We ran DFT (r2SCAN) on an In atom (neighbours O at 2.03, 2.07, 2.08, 2.14 and 2.32 Å; nearest metal Ga at 2.99 Å; 2.76 Å from the defect) at interstitial H (charge +1; as a hydroxyl; nearest metals Ga at 2.5 Å, Ga at 2.6 Å, In at 2.8 Å, Ga at 2.8 Å and In at 2.9 Å) in amorphous In-Ga-O with In:Ga = 1:5 (remark: such values missed their lab check, which had only other elements; a learned potential made the glass; the sign means little, as η is near 1) and found that its ¹¹⁵In NQCC (C_Q) is 267 MHz and its quadrupolar asymmetry is 0.89.